Task: estimate the MACE-MPA-0 (machine-learned potential) result for CrBiMoSb3 (Pm) (remark: without LO-TO splitting).
Answer: maximum zone-center phonon frequency (no LO-TO splitting) 225 cm^-1

Task: estimate the r²SCAN result for Mg3Sb2P4 (P-43m).
Answer: lowest zone-centre optic mode frequency (negative when imaginary) 84.30 cm^-1

Q: What does PET-OMat-S (machine-learned potential) give for gamma-cesium lead bromide?
A: The formation energy from the elements is -1.46 eV/atom.

Q: What does PET-OMAD-S (machine-learned potential) give for tetragonal HfZr2TaO8 (P-4m2) (-1% (100) biaxial strain)?
A: The V/N is 10.7 Å³ per atom.

Q: What does revPBE give for Ag6AlBi (Pmm2)?
A: The electronic DOS in a window of about ±0.2 eV centered on the Fermi energy is 0.283 states/eV per atom.

Task: estimate the r²SCAN result for monoclinic MgSnGe2N4 (Cm) (external pressure of 20 GPa).
Answer: a-axis length 8.451 Å, unit-cell parameter b 5.381 Å, c-axis length 4.948 Å, crystallographic density Dx 6.098 g/cc, mean NN distance 1.850 Å and shortest center-to-vertex distance in the Mg coordination polyhedron 2.003 Å

Q: What does PBE+D3(BJ) give for trigonal NbW3S6Se2 (P3m1)?
A: The V/N is 18.2 Å³ per atom.

Task: estimate the GGA-PBE result for tetragonal Lu12Ni2Sn3 (I4/mmm).
Answer: net magnetization 0.00 μ_B/atom